Relaxed structures from a DFT study of Ir on Si's site at the perfect screw dislocation in Si (Fd-3m)

They can include metastable forms and reference structures, such as a clean host or a free molecule. Learned potentials proposed many of the starting structures, and made any amorphous part.

The defect in the dipole's cell (IrSi575, charge +1), relaxed in r2SCAN:
576
Lattice="20.3435 -18.8596 1.9249 19.8426 18.8596 -1.9245 0 0 15.3992" pbc="T T T"
Si 28.892 9.808 -0.954
Si 13.276 8.984 -0.713
Si 26.658 9.064 -0.739
Si 13.273 6.622 -0.637
Si 15.499 9.777 -0.562
Si 24.41 13.009 -0.579
Si 17.763 5.878 -0.467
Si 24.445 5.918 -0.535
Si 19.982 6.681 -0.455
Si 19.972 9.041 -0.501
Si 22.195 9.842 -0.541
Si 15.496 12.136 -0.535
Si 22.186 12.203 -0.49
Si 17.716 12.935 -0.455
Si 17.792 3.521 -0.322
Si 17.697 15.293 -0.322
Si 19.908 16.104 -0.297
Si 13.569 -0.452 0.047
Si 15.735 0.364 -0.029
Si 39.052 0.384 0.006
Si 19.846 18.457 -0.045
Si 5.592 0.441 0.08
Si 24.655 -3.504 0.39
Si 13.502 -2.813 0.362
Si 28.794 0.538 0.383
Si 5.484 2.786 0.358
Si 34.528 3.476 0.398
Si 26.875 -2.697 0.526
Si 32.318 2.656 0.533
Si 11.316 -3.703 0.645
Si 7.715 3.511 0.608
Si 11.306 -6.024 0.721
Si 7.708 5.885 0.701
Si 29.149 -6.663 0.827
Si 30.016 6.666 0.854
Si 30.021 9.026 0.926
Si 9.053 -6.69 1.044
Si 9.923 6.653 1.045
Si 9.924 9.017 0.96
Si 31.36 -5.879 1.156
Si 31.35 -3.501 1.22
Si 27.762 6.007 1.176
Si 12.157 9.768 1.176
Si 25.547 9.846 1.233
Si 12.202 2.679 1.347
Si 27.751 3.69 1.251
Si 14.406 5.85 1.334
Si 25.543 12.212 1.296
Si 6.76 -2.665 1.378
Si 16.63 6.646 1.434
Si 23.328 6.702 1.4
Si 16.622 9.005 1.379
Si 23.319 9.062 1.367
Si 18.844 9.806 1.424
Si 14.376 12.914 1.382
Si 4.541 -3.486 1.498
Si 33.582 -2.795 1.519
Si 25.572 2.792 1.536
Si 14.422 3.489 1.489
Si 21.107 5.902 1.476
Si 18.833 12.164 1.466
Si 21.052 12.967 1.458
Si 10.284 -0.55 1.605
Si 18.918 2.736 1.636
Si 21.131 3.544 1.613
Si 21.024 15.322 1.602
Si 33.507 -0.449 1.843
Si 23.342 -0.381 1.925
Si 2.192 0.416 1.906
Si 12.404 0.354 1.884
Si 18.991 0.384 1.903
Si 25.506 0.432 1.856
Si 35.719 0.359 1.923
Si 16.784 -0.429 1.953
Si 6.67 -0.34 2.028
Si 19.154 -16.122 2.183
Si 21.365 -15.307 2.203
Si 21.284 -3.538 2.207
Si 16.831 -2.785 2.187
Si 21.346 -12.951 2.335
Si 19.091 -6.698 2.341
Si 21.309 -5.894 2.349
Si 14.619 -3.588 2.291
Si 23.494 -2.724 2.251
Si 35.661 2.705 2.273
Si 4.358 3.574 2.285
Si 16.883 -12.219 2.379
Si 23.564 -12.147 2.409
Si 16.877 -9.859 2.429
Si 23.566 -9.789 2.44
Si 19.098 -9.056 2.385
Si 14.631 -5.946 2.424
Si 14.663 -13.022 2.473
Si 25.793 -6.626 2.508
Si 10.153 -2.774 2.513
Si 12.414 -9.095 2.627
Si 25.785 -8.981 2.575
Si 12.416 -6.745 2.633
Si 28.045 -3.489 2.564
Si 31.16 3.486 2.567
Si 28.028 -5.857 2.693
Si 8.81 2.867 2.655
Si 31.154 5.849 2.706
Si 8.706 0.561 2.932
Si 28.786 0.581 2.858
Si 28.894 9.828 2.904
Si 7.934 -5.87 3.035
Si 11.056 5.849 3.037
Si 32.504 -6.739 3.08
Si 28.907 2.888 3.097
Si 13.274 8.999 3.15
Si 26.66 9.08 3.143
Si 7.944 -3.5 3.154
Si 30.258 -2.763 3.176
Si 11.058 3.482 3.182
Si 13.28 6.635 3.222
Si 26.66 6.726 3.156
Si 24.44 5.931 3.327
Si 19.97 9.033 3.347
Si 15.5 9.781 3.29
Si 22.193 9.834 3.307
Si 15.492 12.14 3.321
Si 24.408 12.996 3.261
Si 34.71 -3.588 3.437
Si 17.757 5.87 3.382
Si 19.979 6.674 3.393
Si 22.185 12.194 3.357
Si 17.711 12.941 3.4
Si 36.922 -2.786 3.544
Si 3.39 -2.719 3.48
Si 15.565 2.702 3.472
Si 17.783 3.511 3.526
Si 24.457 3.575 3.457
Si 17.687 15.299 3.537
Si 22.247 2.768 3.562
Si 19.899 16.107 3.56
Si 26.762 -0.335 3.739
Si 3.233 -0.378 3.824
Si 36.885 -0.432 3.797
Si 15.612 0.358 3.834
Si 22.288 0.417 3.835
Si 39.085 0.383 3.841
Si 19.821 18.457 3.843
Si 13.384 -0.457 3.932
Si 20.101 -0.401 3.86
Si 5.4 0.435 3.901
Si 32.511 0.357 3.869
Si 22.491 -16.094 4.103
Si 18.032 -15.345 4.143
Si 17.952 -3.567 4.126
Si 20.163 -2.754 4.103
Si 30.392 -0.551 4.116
Si 24.641 -3.486 4.234
Si 13.49 -2.803 4.211
Si 5.468 2.794 4.211
Si 18.009 -12.987 4.283
Si 24.686 -12.932 4.336
Si 20.228 -12.18 4.271
Si 20.222 -9.821 4.312
Si 15.756 -6.725 4.337
Si 22.44 -6.657 4.297
Si 17.974 -5.924 4.26
Si 26.859 -2.666 4.349
Si 34.523 3.485 4.256
Si 13.541 -12.242 4.442
Si 15.758 -9.084 4.37
Si 22.444 -9.016 4.352
Si 24.662 -5.849 4.391
Si 32.303 2.681 4.401
Si 26.908 -12.149 4.505
Si 13.54 -9.888 4.508
Si 26.909 -9.795 4.515
Si 11.258 -3.527 4.46
Si 7.653 3.684 4.495
Si 11.267 -5.903 4.558
Si 7.666 6.003 4.567
Si 29.146 -6.685 4.678
Si 30.022 6.653 4.695
Si 29.137 -9.043 4.757
Si 9.927 9.024 4.811
Si 30.021 9.016 4.77
Si 9.05 -6.668 4.903
Si 9.918 6.666 4.89
Si 31.398 -6.019 4.994
Si 31.411 -3.7 5.043
Si 27.799 5.902 5.034
Si 27.809 3.537 5.123
Si 12.155 9.776 5.053
Si 25.532 9.872 5.09
Si 6.771 -2.698 5.198
Si 12.213 2.649 5.226
Si 14.406 5.837 5.187
Si 16.623 9.002 5.229
Si 23.313 9.065 5.221
Si 25.529 12.226 5.153
Si 14.374 12.914 5.243
Si 4.549 -3.505 5.335
Si 14.431 3.471 5.346
Si 21.1 5.906 5.33
Si 16.63 6.641 5.285
Si 23.319 6.705 5.258
Si 18.847 9.804 5.273
Si 18.84 12.164 5.313
Si 21.061 12.97 5.305
Si 33.593 -2.814 5.367
Si 25.585 2.786 5.382
Si 21.037 15.328 5.446
Si 8.687 0.532 5.454
Si 18.913 2.738 5.486
Si 21.125 3.549 5.467
Si 33.658 -0.457 5.711
Si 6.568 -0.373 5.733
Si 18.983 0.385 5.743
Si 25.674 0.44 5.675
Si 16.79 -0.43 5.764
Si 23.457 -0.371 5.764
Si 2.186 0.412 5.811
Si 35.822 0.355 5.775
Si 12.3 0.323 5.878
Si 19.166 -16.125 6.032
Si 16.828 -2.783 6.03
Si 21.375 -15.315 6.051
Si 14.617 -3.592 6.137
Si 21.29 -3.529 6.059
Si 23.503 -2.716 6.106
Si 35.674 2.697 6.116
Si 4.353 3.572 6.143
Si 21.353 -12.958 6.185
Si 16.884 -12.213 6.232
Si 19.1 -9.051 6.238
Si 19.094 -6.693 6.194
Si 21.313 -5.886 6.202
Si 14.664 -13.016 6.332
Si 23.571 -12.156 6.259
Si 16.879 -9.854 6.282
Si 23.565 -9.799 6.289
Si 14.632 -5.948 6.266
Si 25.79 -9.016 6.419
Si 12.409 -6.732 6.436
Si 25.786 -6.655 6.351
Si 28.006 -3.505 6.38
Si 8.818 2.756 6.362
Si 31.132 3.477 6.438
Si 12.409 -9.09 6.451
Si 28.008 -5.87 6.534
Si 10.163 -2.884 6.506
Si 30.368 -0.591 6.604
Si 31.14 5.847 6.561
Si 28.893 9.812 6.749
Si 10.265 -0.578 6.781
Si 7.918 -5.864 6.895
Si 30.255 -2.896 6.881
Si 11.04 5.848 6.88
Si 32.497 -6.73 6.982
Si 7.914 -3.498 7.034
Si 28.917 2.764 7.043
Si 11.027 3.479 7.004
Si 26.659 6.725 6.967
Si 13.278 8.976 7.001
Si 26.657 9.074 6.97
Si 13.274 6.617 7.069
Si 15.5 9.775 7.139
Si 24.411 13.008 7.123
Si 17.763 5.878 7.235
Si 24.445 5.922 7.172
Si 19.982 6.681 7.248
Si 19.972 9.04 7.201
Si 22.195 9.843 7.161
Si 15.498 12.135 7.171
Si 22.187 12.203 7.211
Si 17.717 12.934 7.246
Si 34.697 -3.59 7.3
Si 3.412 -2.721 7.321
Si 15.582 2.709 7.332
Si 24.466 3.564 7.309
Si 36.907 -2.784 7.407
Si 22.252 2.765 7.407
Si 17.793 3.522 7.381
Si 17.696 15.291 7.381
Si 19.908 16.104 7.402
Si 32.379 0.296 7.583
Si 13.571 -0.451 7.75
Si 3.368 -0.377 7.682
Si 20.108 -0.398 7.7
Si 26.676 -0.376 7.7
Si 36.836 -0.436 7.709
Si 15.736 0.365 7.675
Si 22.324 0.414 7.665
Si 39.033 0.38 7.721
Si 19.842 18.457 7.659
Si 5.593 0.441 7.781
Si 28.797 0.535 7.891
Si 22.484 -16.093 7.967
Si 18.038 -15.343 7.989
Si 17.95 -3.56 7.975
Si 20.163 -2.752 7.954
Si 18.013 -12.987 8.131
Si 20.23 -12.181 8.117
Si 22.439 -6.664 8.147
Si 17.968 -5.919 8.111
Si 24.641 -3.506 8.08
Si 13.504 -2.812 8.063
Si 5.484 2.786 8.059
Si 34.518 3.458 8.095
Si 24.686 -12.932 8.196
Si 20.223 -9.824 8.16
Si 15.753 -9.083 8.222
Si 22.443 -9.021 8.2
Si 15.749 -6.723 8.188
Si 24.659 -5.864 8.237
Si 26.857 -2.705 8.214
Si 32.302 2.63 8.22
Si 13.528 -12.233 8.294
Si 11.318 -3.702 8.346
Si 7.715 3.512 8.309
Si 26.9 -12.131 8.404
Si 13.526 -9.868 8.355
Si 26.905 -9.782 8.392
Si 11.307 -6.022 8.422
Si 7.708 5.887 8.402
Si 29.138 -6.678 8.523
Si 29.139 -9.038 8.608
Si 30.024 6.662 8.553
Si 30.024 9.023 8.626
Si 9.054 -6.687 8.746
Si 9.922 6.657 8.745
Si 9.923 9.022 8.661
Si 31.352 -5.909 8.857
Si 31.33 -3.541 8.92
Si 27.778 3.666 8.94
Si 27.776 5.99 8.873
Si 12.154 9.778 8.883
Si 25.548 9.848 8.942
Si 12.202 2.68 9.047
Si 14.406 5.849 9.039
Si 25.544 12.213 9
Si 6.761 -2.665 9.078
Si 16.629 6.647 9.135
Si 23.328 6.704 9.106
Si 16.622 9.006 9.081
Si 23.319 9.063 9.069
Si 18.844 9.806 9.125
Si 14.373 12.921 9.082
Si 4.542 -3.487 9.198
Si 33.558 -2.803 9.218
Si 25.595 2.786 9.238
Si 14.422 3.489 9.191
Si 21.108 5.903 9.179
Si 18.835 12.164 9.167
Si 21.054 12.967 9.158
Si 10.284 -0.549 9.304
Si 18.922 2.737 9.338
Si 21.135 3.544 9.319
Si 21.026 15.323 9.3
Si 33.375 -0.473 9.589
Si 23.414 -0.373 9.647
Si 35.628 0.338 9.64
Si 2.19 0.416 9.606
Si 12.403 0.355 9.584
Si 18.996 0.385 9.611
Si 25.607 0.43 9.594
Si 16.787 -0.429 9.657
Si 6.673 -0.339 9.727
Si 19.148 -16.127 9.89
Si 21.36 -15.311 9.906
Si 21.293 -3.534 9.908
Si 16.834 -2.784 9.889
Si 21.343 -12.955 10.038
Si 19.093 -6.698 10.041
Si 14.621 -3.588 9.993
Si 23.508 -2.723 9.957
Si 35.635 2.684 9.979
Si 4.359 3.576 9.985
Si 16.878 -12.226 10.079
Si 23.561 -12.151 10.11
Si 16.875 -9.864 10.129
Si 23.563 -9.793 10.141
Si 19.097 -9.058 10.086
Si 14.632 -5.946 10.125
Si 21.312 -5.892 10.051
Si 14.657 -13.035 10.171
Si 25.787 -6.632 10.206
Si 28.042 -3.505 10.227
Si 10.153 -2.774 10.213
Si 12.416 -9.096 10.328
Si 25.781 -8.986 10.275
Si 12.417 -6.745 10.334
Si 31.168 3.465 10.27
Si 28.019 -5.866 10.386
Si 28.992 0.502 10.378
Si 8.81 2.869 10.354
Si 31.158 5.833 10.405
Si 8.708 0.563 10.631
Si 28.896 9.823 10.604
Si 7.934 -5.869 10.737
Si 11.056 5.854 10.737
Si 32.497 -6.725 10.792
Si 30.212 -2.622 10.765
Si 28.934 2.814 10.768
Si 26.666 9.064 10.843
Si 7.944 -3.499 10.854
Si 11.058 3.486 10.881
Si 13.279 6.641 10.923
Si 26.673 6.703 10.858
Si 13.272 9.006 10.852
Si 24.447 5.925 11.026
Si 19.97 9.034 11.047
Si 15.499 9.785 10.989
Si 22.192 9.836 11.008
Si 15.491 12.145 11.018
Si 24.407 12.999 10.962
Si 34.701 -3.58 11.137
Si 17.757 5.871 11.081
Si 19.977 6.675 11.093
Si 22.185 12.196 11.057
Si 17.711 12.942 11.097
Si 36.915 -2.785 11.242
Si 3.392 -2.718 11.179
Si 15.564 2.701 11.171
Si 17.781 3.512 11.225
Si 24.472 3.568 11.157
Si 17.688 15.301 11.232
Si 22.259 2.764 11.263
Si 19.9 16.108 11.257
Si 3.238 -0.377 11.521
Si 26.927 -0.369 11.486
Si 36.856 -0.431 11.491
Si 15.607 0.357 11.532
Si 22.317 0.412 11.539
Si 39.066 0.382 11.535
Si 19.826 18.459 11.529
Si 13.381 -0.457 11.63
Si 20.121 -0.402 11.559
Si 32.224 0.22 11.645
Si 5.403 0.437 11.598
Si 22.492 -16.093 11.804
Si 18.011 -15.359 11.845
Si 17.958 -3.568 11.827
Si 20.17 -2.756 11.806
Si 24.655 -3.494 11.934
Si 13.489 -2.804 11.911
Si 5.471 2.797 11.91
Si 17.998 -12.999 11.985
Si 24.688 -12.928 12.036
Si 20.219 -12.187 11.972
Si 20.218 -9.827 12.012
Si 15.757 -6.728 12.037
Si 22.441 -6.66 11.999
Si 17.974 -5.926 11.961
Si 26.883 -2.702 12.048
Ir 30.12 -0.637 11.967
Si 34.473 3.437 11.957
Si 13.54 -12.252 12.141
Si 15.756 -9.089 12.071
Si 22.44 -9.021 12.052
Si 24.663 -5.855 12.093
Si 32.243 2.599 12.122
Si 26.91 -12.142 12.206
Si 13.539 -9.895 12.208
Si 26.914 -9.785 12.215
Si 11.257 -3.528 12.16
Si 7.656 3.688 12.194
Si 11.266 -5.904 12.258
Si 7.669 6.008 12.266
Si 29.15 -6.662 12.374
Si 30.025 6.637 12.395
Si 29.142 -9.025 12.457
Si 9.928 9.037 12.509
Si 30.02 9.004 12.468
Si 9.05 -6.672 12.603
Si 9.92 6.676 12.589
Si 31.382 -5.924 12.673
Si 31.382 -3.566 12.688
Si 27.814 5.852 12.728
Si 12.149 9.81 12.742
Si 27.838 3.468 12.825
Si 25.534 9.868 12.784
Si 6.771 -2.696 12.897
Si 12.212 2.65 12.924
Si 14.405 5.837 12.884
Si 16.623 9.004 12.927
Si 23.314 9.064 12.919
Si 25.53 12.223 12.851
Si 14.373 12.925 12.938
Si 4.549 -3.503 13.035
Si 14.43 3.471 13.044
Si 21.101 5.906 13.026
Si 16.628 6.642 12.984
Si 23.32 6.704 12.953
Si 18.846 9.806 12.972
Si 18.839 12.166 13.011
Si 21.06 12.971 13.005
Si 33.589 -2.79 13.065
Si 25.599 2.768 13.079
Si 21.037 15.33 13.145
Si 8.687 0.533 13.153
Si 18.913 2.737 13.181
Si 21.125 3.548 13.162
Si 6.568 -0.372 13.432
Si 33.621 -0.43 13.406
Si 18.978 0.383 13.43
Si 25.735 0.423 13.368
Si 16.786 -0.433 13.457
Si 23.497 -0.378 13.462
Si 2.19 0.415 13.504
Si 35.798 0.361 13.466
Si 12.298 0.324 13.577
Si 19.159 -16.126 13.73
Si 21.371 -15.316 13.749
Si 16.826 -2.786 13.728
Si 14.615 -3.594 13.836
Si 21.299 -3.531 13.761
Si 23.518 -2.723 13.808
Si 35.667 2.701 13.813
Si 4.355 3.575 13.84
Si 21.352 -12.958 13.884
Si 16.865 -12.234 13.933
Si 19.093 -9.059 13.938
Si 19.093 -6.698 13.894
Si 21.313 -5.89 13.902
Si 14.641 -13.05 14.033
Si 23.571 -12.154 13.958
Si 16.871 -9.868 13.982
Si 23.568 -9.796 13.989
Si 14.63 -5.952 13.965
Si 25.794 -9.009 14.119
Si 12.407 -6.736 14.135
Si 25.795 -6.646 14.053
Si 28.033 -3.487 14.089
Si 8.819 2.757 14.061
Si 12.407 -9.097 14.15
Si 28.02 -5.855 14.239
Si 10.161 -2.884 14.205
Si 31.114 3.462 14.15
Si 31.132 5.834 14.268
Si 30.375 -0.444 14.417
Si 10.264 -0.577 14.481
Si 7.917 -5.865 14.594
Si 30.265 -2.781 14.575
Si 11.04 5.85 14.577
Si 32.486 -6.684 14.658
Si 7.913 -3.498 14.733
Si 11.027 3.48 14.702
Si 26.662 6.711 14.651
Si 28.912 2.738 14.802
Si 34.698 -3.58 14.987
Si 3.411 -2.719 15.02
Si 15.581 2.708 15.028
Si 24.463 3.56 14.996
Si 36.911 -2.781 15.101
Si 22.248 2.762 15.1
Si 32.411 0.329 15.332
Si 22.305 0.407 15.334
Si 3.367 -0.375 15.378
Si 20.093 -0.402 15.384
Si 26.687 -0.369 15.431
Si 36.862 -0.43 15.378
Si 20.159 -2.755 15.649
Si 22.486 -16.091 15.663
Si 18.032 -15.343 15.686
Si 17.947 -3.563 15.672
Si 18.011 -12.987 15.829
Si 20.229 -12.181 15.815
Si 22.441 -6.662 15.847
Si 17.966 -5.923 15.809
Si 24.689 -12.928 15.895
Si 20.223 -9.824 15.859
Si 15.749 -9.087 15.921
Si 22.444 -9.02 15.899
Si 15.746 -6.726 15.887
Si 24.663 -5.862 15.939
Si 13.52 -12.243 15.995
Si 26.903 -12.126 16.103
Si 13.523 -9.875 16.054
Si 26.91 -9.775 16.092
Si 29.144 -9.028 16.311
